Calculated properties

compound	symmetry	system	theory	(+2/+1) CTL above the VBM [eV]	(+2/+1) CTL below the CBM [eV]	(+1/0) CTL above the VBM [eV]	donor ionization energy (+1/0) [eV]	(0/-2) CTL above the VBM [eV]	(0/-2) CTL below the CBM [eV]
ordered BaSe0.25S0.75	Cmmm, no. 65	S_i	HSE06	0.33	2.66	0.68	2.31	2.58	0.41